Simulation summary

Task: estimate the DFT (r2SCAN) result for bulk InP (F-43m) in which Sc substitutes for 6.25% of the In (N_Sc = 1.2×10²¹ cm⁻³) (charge-neutral periodic doping, cell fixed to the undoped r2SCAN+rVV10 lattice, dopant site symmetry -43m) (remark: not checked against measurements).
Answer: mean nearest-neighbor distance of Sc 2.550 Å, displacement of Sc from the lattice site 0.00 Å and mean nearest-neighbor distance of the replaced atom in the undoped host 2.549 Å